Calculated properties

Within HSE06, BaAu6Ge (R-3m) is found to have a calculated electronic band gap of 0.00 eV. ZrAuCu₃Ni (R3m) was studied in EAM (force field), where its speed of sound (shear waves, polycrystal) equals 2.184 km/s and its θ_D^el equals 305.3 K. A (010)-oriented surface of La₃FeAu (C2/m) (5.7-Å-thick slab) was studied in HISS, where its magnetic moment equals 0.08 μB per atom. Mn₂CoNi (I4̄m2) was studied in PBEsol (remark: doubtful), where its B_0 equals 193 GPa. N_{O} in MoOCl₄ (I4) (sublattice concentration 1/4) was studied in HSE06+D3(BJ) (remark: doubtful: the run may have ended in a false, metastable or unconverged electronic or spin state), where its calculated width of the largest electronic gap close to E_F equals 1.798 eV. Zr substituting for Ti in MgTi2Nb (P4/mmm) (1 in 16) was studied in HSE06, where its D(E) averaged from about 0.4 eV below to about 0.4 eV above E_F equals 0.947 states/eV per atom. Si_{Ni}⁰ in TiNiSi₄ (C2/m) (36-atom supercell, elemental reference states) was studied in r²SCAN, where its formation enthalpy equals 3.60 eV. Within HSE06, Oᵢ⁰ in RbAgPtF₆ (P312) (27-atom supercell, elemental reference states) (remark: doubtful: it includes the strain energy of another functional's geometry) is found to have a formation enthalpy of 2.08 eV. V_{Pd}⁰ (site 1 of 5) in PtPd₁₂Sn₃ (P4/mmm) (32-atom supercell, elemental reference states) was studied in PET-MAD-S 1.6+D3(BJ) (machine-learned potential), where its formation enthalpy equals 1.81 eV. Within PBEsol, a (100) thin film of ScAlGe (ca. 8 Å thick, in the ordered crystal's own setting) is found to have an a of 3.930 Å, a cell parameter along the b axis of 6.590 Å, a mean nearest-neighbour (NN) spacing of 2.636 Å and a vertical height h between the lowest and highest atoms of 6.601 Å. Within v2-sregTM, CaLa2Zn (P4mm) is found to have a D(E) averaged from about 0.2 eV below to about 0.2 eV above E_F of 1.220 states/eV per atom and a mean Fermi velocity ⟨v_F⟩ of 2.722 10⁵ m/s. Zr₂TiPt₂NiGe₃ (Imm2) was studied in r²SCAN, where its formation energy equals -0.96 eV atom⁻¹. Al2AsSb (Amm2) was studied in TASK, where its D(E) averaged from about 0.4 eV below to about 0.4 eV above E_F equals 0.298 states/eV per atom. AgIn₁₂Bi₆ (R3̄) was studied in HSE06 (remark: doubtful: it includes the strain energy of another functional's geometry), where its formation energy equals 0.07 eV atom⁻¹. Si_{Se}⁰ (site 2 of 2) in Y₄SiSe₃ (I4/mmm) (32-atom supercell, elemental reference states) was studied in PBEsol, where its formation enthalpy equals 1.97 eV. Within r²SCAN, a (101)-oriented surface of Ir₅InGa₄ (P4/mmm) (11.8-Å-thick slab) is found to have an E_surf of 2.09 J/m2.